{"formula": "bare rutile SnO2(110)", "case": "ordered monolayer of the thiol C6HF5S (R-SH → RS* + H*, R = pentafluorophenyl, H* on a surface anion), 1.86 molecules per nm², 2 per cell", "xc": "r2SCAN+rVV10 on rev-vdW-DF2 geometries", "remark": "this kind of calculation missed its lab check; sensitive to the slab's thickness; such changes were mostly too negative", "work function change upon coating (vacuum level shift, no band bending) [eV]": -0.51}
{"formula": "bare tetragonal SrTiO3(001), TiO2-ended", "case": "ordered monolayer of the sulfonic acid C4H10O3S (R-SO3H → RSO3* + H*, R = butyl, H* on a surface anion), 4.95 molecules per nm², 3 per cell", "xc": "BEEF-vdW on rev-vdW-DF2 geometries", "remark": "this kind of calculation missed its lab check; such changes were mostly too negative", "work function change upon coating (vacuum level shift, no band bending) [eV]": -0.08}